rhombohedral In<sub>7</sub>P<sub>4</sub>As<sub>3</sub> [R3m, rhombohedral], Ru substitutional on In (site 1 of 7), 1-in-21 replacement / DFT (PBEsol) (remark: doubtful: it relaxed to a cell whose proportions differ from the given one's by over 8%) / net spin moment of the cell 0.556 μB / largest spin moment on one atom 0.230 μB
trigonal La<sub>9</sub>In<sub>3</sub>N<sub>2</sub> [P-3m1, trigonal] / MS0 / density of states within about 0.4 eV of the Fermi level 0.803 states/eV per atom
Cr3C2 [Cmcm], Si substituting for C (6-fold site), 1 in 12 / BEEF-vdW / density of states within about 0.4 eV of the Fermi level 0.850 states/eV per atom
tetragonal Ba<sub>2</sub>Pt<sub>3</sub>PdZn<sub>4</sub> [P-4m2, tetragonal], neutral H interstitial, 30-atom simulation cell / r2SCAN meta-GGA / largest shift of a host atom 0.110 Å
orthorhombic Nb<sub>3</sub>V<sub>3</sub>Fe<sub>2</sub> [Fmmm, orthorhombic] / MACE-MPA-0 (machine-learned potential) / transverse speed of sound in a polycrystal 3.032 km/s / elastic Debye temperature 414.4 K
triclinic SrV<sub>2</sub>P<sub>4</sub>O<sub>14</sub> [P-1, triclinic], Sb substitutional on P (site 1 of 2), 1-in-8 replacement / HSE06 hybrid DFT (remark: doubtful: it includes the strain energy of another functional's geometry) / substitution energy 6.06 eV
monoclinic MgZn<sub>2</sub>V<sub>2</sub>O<sub>8</sub> [C2/m, monoclinic] / HSE06 hybrid DFT / elastic Debye temperature 533.6 K
triclinic TiHf<sub>2</sub>NbO<sub>8</sub> [P1, triclinic] / HISS / largest spin moment on one atom 0.752 μB
tetragonal Li<sub>6</sub>S<sub>2</sub>Se [I4/mmm, tetragonal] / DFT (PBEsol) (remark: doubtful) / mean electron mass 0.39 electron masses
Hf5C4N [I4/m], (001) surface, 9.2 Å film / HSE06 hybrid DFT / work function 3.48 eV
hexagonal LiAuC<sub>2</sub> [P-6m2, hexagonal], (11-20) face, 13.1 Å thick / HISS+SOC / ionization potential 6.91 eV
orthorhombic NiCu<sub>3</sub> [Pmmn, orthorhombic], (001) face, 12.9 Å thick / r2SCAN+rVV10 / work function 4.89 eV
LaCo2Zn5, (010) film, about 7 Å thick (on the ordered crystal's own axes), with Ga for the outermost Zn / DFT (PBEsol) / work function 4.14 eV
monoclinic ZrTiC [C2/m, monoclinic], (110) face, 12.2 Å thick / SOGGA / work function 3.02 eV
Ti3TaC2N2 [R-3m], (11-20) surface, 7.6 Å film / SevenNet-l3i5 (machine-learned potential) / surface energy 2.75 J/m²
orthorhombic CaPdAg [Imma, orthorhombic] / GAM / density of states within about 0.4 eV of the Fermi level 0.379 states/eV per atom
CoPt<sub>2</sub>Ni, (100) film, ~9 Å thick ({110} of the parent tetragonal lattice), outermost Pt replaced by Sn / HISS / computed band gap 0.00 eV
chalcopyrite-type CuPN<sub>2</sub>, Ga substitutional on P, 1-in-8 replacement / r2SCAN+D4 / net spin moment of the cell 2 μB / largest spin moment on one atom 0.204 μB
rhombohedral VMn<sub>3</sub>Te<sub>8</sub> [R-3m, rhombohedral], sheet, thickness of 2 layers / vdW-DF-C09 / work function 4.85 eV
hexagonal NbPtGe [P-6m2, hexagonal] / SevenNet-l3i5 (machine-learned potential) (remark: without LO-TO splitting) / top optical phonon 232 cm⁻¹
YB4 [P4/mbm] / HSE06 hybrid DFT / density of states within about 0.4 eV of the Fermi level 0.095 states/eV per atom
cubic Hf<sub>3</sub>N<sub>4</sub> [I-43d, cubic], Mo substitutional on Hf, 1-in-12 replacement / r2SCAN-L / computed widest gap near the Fermi level 0.514 eV / computed gap between filled and empty levels 0.043 eV [experiment: undoped Hf3N4 (cubic (c-Hf3N4), I-43d): band gap = 1.8 eV]
monoclinic BaAgSbSe<sub>3</sub> [P2<sub>1</sub>/m, monoclinic] / DFT (PBEsol) (remark: without LO-TO splitting) / top optical phonon 168 cm⁻¹
tetragonal ordered In<sub>0.5</sub>Al<sub>0.5</sub>Bi [I-42d, tetragonal], Zn substitutional on In, 1-in-8 replacement / r2SCAN meta-GGA / lattice constant a 6.518 Å / lattice constant c 13.08 Å / mean distance from the doped site to its 4 nearest neighbours 2.735 Å / change in volume per atom -1.448 %